First-principles data

Within GGA-PBEsol, Hf2Zr3NbN6 (P3m1) (+2.4% shear strain between [1-100] and [0001]) is found to have a density of states within about 0.4 eV of the Fermi level of 0.286 states/eV per atom, an energy relative to the unstrained cell of 2.811 meV/atom and a shear stress of 3.303 GPa.
TaVO4 (P-421m) (no spin) was studied in GGA-PBE, where its density of states within about 0.4 eV of the Fermi level equals 0.747 states/eV per atom.
Within revPBE, NbTa3S10 (#25) is found to have a density of states within about 0.4 eV of the Fermi level of 0.465 states/eV per atom.
NiCoW8Si2 (#89) was studied in r²SCAN, where its density of states within about 0.4 eV of the Fermi level equals 0.491 states/eV per atom.
Al8Co4Ti (#139) was studied in GGA-PBE, where its density of states within about 0.4 eV of the Fermi level equals 0.722 states/eV per atom.
Pt10SrBa (#191) ((0001) in-plane biaxial strain of +2%, no out-of-plane cell relaxation) was studied in GGA-PBE, where its density of states within about 0.4 eV of the Fermi level equals 0.794 states/eV per atom, its energy relative to the unstrained cell equals 14.06 meV/atom and its mean in-plane stress, positive in tension equals 5.542 GPa.
Pt2La3 (#148) (cell parameters taken from La3Rh2) was studied in LDA, where its density of states within about 0.4 eV of the Fermi level equals 0.948 states/eV per atom.
Within LDA+U, TaMo2TiSe8 (#25) (cell parameters taken from TiMo2TaS8) is found to have a density of states within about 0.4 eV of the Fermi level of 0.459 states/eV per atom.
Sn3Si3C2Ge4 (#25) (biaxially strained by -1% in the (100) plane) was studied in GGA-PBEsol, where its density of states within about 0.4 eV of the Fermi level equals 0.141 states/eV per atom, its energy relative to the unstrained cell equals 1.076 meV/atom and its mean in-plane stress, positive in tension equals -0.921 GPa.
Within r²SCAN, NbTaC2 (#123) is found to have a density of states within about 0.4 eV of the Fermi level of 0.326 states/eV per atom and an energy relative to the R-3m order of 3.705 meV/atom.
Within LDA, Ti2WNbO8 (#71) (+4.5% strain along [100], no Poisson relaxation) is found to have a density of states within about 0.4 eV of the Fermi level of 0.597 states/eV per atom, an energy relative to the unstrained cell of 25.70 meV/atom and a uniaxial stress, positive in tension of 16.88 GPa.
Within GGA-PBE, Sn3Si7C2 (#156) (external pressure of 6 GPa) is found to have a density of states within about 0.4 eV of the Fermi level of 0.204 states/eV per atom.
Ta2Bi3N3O4 (#119) was studied in GGA-PBEsol, where its density of states within about 0.4 eV of the Fermi level equals 0.193 states/eV per atom.
Within LDA, Pt3TaS6Te2 (#187) is found to have a density of states within about 0.4 eV of the Fermi level of 0.613 states/eV per atom.
Within WC, NiPd5Te6 (#164) is found to have a density of states within about 0.4 eV of the Fermi level of 0.575 states/eV per atom.
Within GGA-PBE, NbTa3C4 (#2) (C2/m chemical order, 42% hetero-pairs) is found to have a density of states within about 0.4 eV of the Fermi level of 0.334 states/eV per atom.